DFT results

compound; space group; case; functional; remark; result
NH3 on the α-cristobalite SiO2(101) facet with 4.9 Si–H bonds per nm²; -; molecular adsorbate, areal density 0.61 nm⁻²; CCSD(T)-corrected RPA+rSE//r²SCAN+rVV10; not checked against measurements; Ead (negative values indicate attraction to the surface) -0.20 eV
the gas-phase reaction MgCp2 + H2O → MgCp(OH) + CpH; -; -; PBE0-D3(BJ); not checked against measurements; "reaction enthalpy at 298 K 46.4 kJ mol⁻¹; ΔS_rxn at 298 K and 1 bar 54 J/(mol K)"
a-InGaZnO4 obtained at a quenching rate of 3 K ps⁻¹; -; Ga atom (bonded to 4 O at 1.83 to 1.89 Å), melt-quench model no. 8, without defects; r2SCAN meta-GGA; "such values missed their lab check; a learned potential made the glass"; "⁷¹Ga NMR quadrupolar coupling parameter C_Q -18.9 MHz; ηQ 0.19"
diamond cubic Si; Fd-3m; interstitial H, charge 0, spin 1/2, about D3d symmetry, nucleus: Si with 4 Si at 2.34 to 2.36 Å, 3.55 Å from the atom with the most spin, mean of 6 alike; HSE06 hybrid DFT; "this charge is never the stable one; probably depends on the cell's size; rough, as it's sensitive to the k-mesh; the isotropic part lacks core polarization"; "Si-29 contact hyperfine constant -10.4 MHz; axial spin-dipolar term b of the ²⁹Si A-tensor (A∥ = a_iso + 2b) 0.60 MHz"